{"formula": "(010) Fe6Co5Ni surface", "sg": "Cmmm", "case": "17.8-Å-thick slab", "xc": "PET-OMat-S (machine-learned potential)", "E_surf [J/m²]": 2.3}